DFT results

| Formula | Symmetry | Functional | Result |
|---|---|---|---|
| NiSbO4 | Imma | HSE06 hybrid DFT | max abs(m) in Ni atomic spheres 0.90 μB |
| Rh2IrZn5 | I4/mmm | r2SCAN meta-GGA | ρ × λ (worst axis) 17.3 ×10⁻¹⁶ Ω m² |
| MnInCl6 | C2 | r2SCAN+U+rVV10 | hole eff. mass (in-plane) 3.4 m₀; hole density-of-states effective mass 2.9 m₀; valence band effective density of states N_v at room temperature 1.3e+20 per cm³; VB1–VB2 splitting in the spin channel of the VBM 0.77 eV; ΔE to VB top of opposite spin 0.84 eV |
| V2AuN | R-3m | r2SCAN meta-GGA | theoretical E_g^SOC 0.00 eV |